Compound, Symmetry, System, Theory, Remark, Result
La₃N₂S, C2/m, -, hybrid DFT (HSE06), -, electronic density of states near the Fermi level (within about 0.4 eV) 0.195 states/eV per atom
GaAlTa₄, I422, -, DFT (PBEsol), -, calculated energy band gap 0.0 eV
Mg₅Ti₃, Pmmm, in the unit cell of Ti₃In₅, LDA+SOC, -, electronic density of states near the Fermi level (within about 0.2 eV) 1.176 states/eV per atom; highest spin magnetic moment among all atomic sites 0.064 Bohr magnetons; largest absolute orbital contribution to an atom's magnetic moment 0.001 Bohr magnetons
ZnCN2, I-4m2, -, PET-OMat-S (machine-learned potential), -, formation energy -0.1 eV atom⁻¹
B2 ruthenium aluminide, Pm3̄m, +1.5% isotropic strain within the (110) plane, DFT-LDA, -, wavenumber of the lowest-lying optical phonon at the Brillouin zone centre (negative if imaginary) 295.1 cm^-1
Li2AgSbS4, I-42m, -, DFT (r2SCAN), -, formation energy -0.7 eV atom⁻¹
Sn₃Cu₂La, P6/mmm, -, DFT (r2SCAN), without LO-TO splitting, maximum zone-center phonon frequency (no LO-TO splitting) 191 cm^-1
Sn₅Ni₄Ge₃, P4̄3m, "uniaxial ε_[001] = +2.4%, ε⊥ = 0", PET-OMat-S (machine-learned potential), -, wavenumber of the lowest-lying optical phonon at the Brillouin zone centre (negative if imaginary) 33.30 cm^-1
OsCeNaH₆, F4̄3m, pressurized to 8 GPa, PBEsol+SOC, -, highest spin magnetic moment among all atomic sites 0.833 Bohr magnetons; largest absolute orbital contribution to an atom's magnetic moment 0.764 Bohr magnetons
SnLa₂BaO₆, R3, [0001] axis strained uniaxially by +1.5%, DFT (r2SCAN), -, lattice parameter along the a axis 6.080 Å; cell parameter along the c axis 15.96 Å; mass density 6.139 g cm⁻³; average distance from each atom to its closest neighbor 2.206 Å; min. O–1NN distance 2.094 Å; maximum distance from O to its first-shell neighbors 2.536 Å
Au₃In₂As₅, R3m, -, hybrid DFT (HSE06), -, formation energy 0.1 eV atom⁻¹
PdY₃Mg₃Si₂, P6̄2m, -, PET-OMat-S (machine-learned potential), -, "elastic constant C44 60.08 GPa; isotropic Poisson ratio (VRH) 0.227; speed of sound (longitudinal, polycrystalline) 5.651 km/s; transverse wave speed cT in a polycrystalline solid 3.358 km/s; Debye temperature ΘD from the average sound velocity 398.1 K"
AgRu₂Ta, I4̄m2, -, DFT (PBEsol), -, elastic constant C13 191.0 GPa; elastic constant C33 374.9 GPa; elastic constant C44 138.3 GPa; directionally averaged bare plasma frequency 3.870 eV; unscreened plasma energy in the basal plane 4.051 eV; c-axis Drude plasma frequency 3.479 eV
TiCuGeSi, P4/nmm, -, SevenNet-l3i5 (machine-learned potential), -, volume 15 Å3/atom
In₂Cu₂Pd₂TiZr, P4̄m2, -, MACE-MPA-0 (machine-learned potential), without LO-TO splitting, maximum zone-center phonon frequency (no LO-TO splitting) 199 cm^-1
Al₃PSb₂, Imm2, "+4.5% (001) biaxial strain, out-of-plane dimension fixed", hybrid DFT (HSE06), -, calculated energy band gap 1.5 eV
Cu₆AlRh, P4/mmm, -, MS2, doubtful, electronic density of states near the Fermi level (within about 0.2 eV) 0.275 states/eV per atom
BiAgLi₂Cl₆, R3, -, DFT (PBEsol), -, direction-averaged hole mass mh (harmonic mean) 2.311 m0; Voigt–Reuss–Hill shear modulus 9.25 GPa; Hill-averaged Young's modulus 24.97 GPa; elastic constant C11 43.83 GPa; elastic constant C12 23.99 GPa
SrRhSi6, P4/mmm, on the lattice of SrRhAl6, DFT (PBEsol), "doubtful: a control may not isolate what it is meant to, or may not be quite as described", electronic density of states near the Fermi level (within about 0.2 eV) 0.329 states/eV per atom
GaKSiSeS₃, P1, -, DFT (PBEsol), without LO-TO splitting, maximum zone-center phonon frequency (no LO-TO splitting) 512 cm^-1
AuPtRuV, Pmmm, -, DFT (PBEsol), -, volume 14 Å3/atom
SnHgCu₂STe₂Se, Cm, -, PET-OMat-S (machine-learned potential), -, "Voigt–Reuss–Hill shear modulus 18.60 GPa; Hill-averaged Young's modulus 49.49 GPa; isotropic Poisson ratio (VRH) 0.330; speed of sound (longitudinal, polycrystalline) 3.445 km/s; transverse wave speed cT in a polycrystalline solid 1.735 km/s; Debye temperature ΘD from the average sound velocity 192.4 K"
Be₂MgP₂, P3̄m1, -, WC, doubtful: it includes the strain energy of another functional's geometry, formation energy -0.5 eV atom⁻¹
B₃Al₃P₂Sb₄, P3m1, -, DFT (PBEsol), -, electronic density of states near the Fermi level (within about 0.4 eV) 0.340 states/eV per atom